crystal, space group, case, method, result
TaCo6Al5, Cmmm, "(010) surface, 18.3 Å film", DFT (PBEsol), mean nearest-neighbour distance 2.441 Å; film thickness t from the outermost nuclear positions 16.45 Å; separation of the closest pair of atoms 2.384 Å
AlB2-type TbB2, -, "(11-20) facet, 8.0 Å slab", DFT (PBEsol), mean nearest-neighbour distance 2.021 Å; film thickness t from the outermost nuclear positions 6.748 Å; separation of the closest pair of atoms 1.627 Å
rhombohedral Hf1 I6 Na2, #148, "free-standing 2D crystal, N = 2 layers", HSE06+D3, mean nearest-neighbour distance 2.923 Å; thickness excluding van der Waals radii 10.32 Å; average interlayer spacing 6.937 Å
FeNb2O6, C2/m, "(010) surface, 5.6 Å film", HSE06 hybrid DFT, mean nearest-neighbour distance 1.864 Å; film thickness t from the outermost nuclear positions 4.521 Å; separation of the closest pair of atoms 1.737 Å